Calculated properties

formula & system & method & remark & relative Gibbs energy of the pre-reactive complex (25 °C, separated reactants as zero) [kJ mol⁻¹] & Gibbs free energy change at 25 °C from the separated reactants to transition state 1 (Si-O bond-forming step) [kJ mol⁻¹] & free energy of the adduct intermediate relative to the isolated reactants at 25 °C [kJ mol⁻¹] & relative Gibbs energy of TS2 at 25 °C (forming Si–O, breaking Si–Si and O–O, separated reactants = 0) [kJ mol⁻¹] & ΔG of the product complex vs. separated reactants (25 °C) [kJ mol⁻¹] \\
\hline
aqueous oxidation of the Si-Si bond of Si(NH2)3-SiH3 (a cluster model of silicon-rich nitride) by HO2⁻ & 3 more waters included explicitly, 1 mol dm⁻³ etchant, oxidation proceeds stepwise & r²SCAN-D4/SMD//B3LYP-D4 & this method missed its lab check & 10.7 & 35.7 & 13.9 & -1.5 & -540.7 \\